{"formula": "platinum monoboride", "case": "film with its surfaces parallel to the (100) planes, ca. 8 Å thick, outermost platinum exchanged for palladium", "xc": "PBEsol", "nearest-neighbor distance averaged over all atoms [Å]": 1.873, "z_max − z_min of the atomic positions [Å]": 5.612, "minimum distance d_min from a substitution site to any atom in the rest of the slab [Å]": 2.071}
{"formula": "V4C3", "sg": "R-3m", "case": "(11-20) surface, 5.8 Å film", "xc": "r2SCAN", "nearest-neighbor distance averaged over all atoms [Å]": 1.939, "height difference between the highest and lowest nuclei in the film [Å]": 4.506, "smallest interatomic separation [Å]": 1.873}